{"compound": "β-Al0.25In0.5Ga1.25O3/β-Al0.75In0.25GaO3 on β-Al1.25In0.5Ga0.25O3(−201)", "method": "a dielectric-dependent hybrid+SOC", "remark": "this method failed a lab check: barrier for holes", "valence-band edge of the first layer above that of the second layer [eV]": 0.260}